1. K2ClBr (space group R-3m), (10-10)-oriented surface, film thickness 3.8 Å: HSE06@PBE computed band gap 4.4 eV
2. Y4O4BrCl3 (space group I4mm): SevenNet-0 (machine-learned potential) volume 20 Å³ per atom
3. CdZnS2 (space group P3m1): GLLB-SC computed band gap 2.7 eV
4. Cu2TlSe2 (space group I4/mmm), (101)-oriented surface, film thickness 11.0 Å: DFT (PBEsol) workfunction 5.2 eV
5. TaNb3C4 (space group P-6m2), hafnium substituting for niobium (Hf_Nb) (site 2 of 2), 1 in every 12 substituted: DFT (PBEsol) unit-cell parameter a 3.687 angstrom, length of lattice vector c 8.822 angstrom, average nearest-neighbor distance at the 5-coordinate dopant site 2.202 angstrom, lattice volume change on a per-atom basis 0.669 %
6. Ti2CN (space group P4/mmm), (110)-oriented surface, film thickness 8.5 Å: DFT (PBE) workfunction 3.5 eV
7. rock-salt ZnO (space group Fm-3m), (110) surface, 10.7 Å film: DFT (PBE) workfunction 5.1 eV; vs lab value: ZnO (P63mc): work function 4.3 eV (approximate, electron transport layer)
8. HfSnO4 (space group P21/m), (010) surface, 3.5 Å film: DFT (PBE) surface energy 0.8 J/m2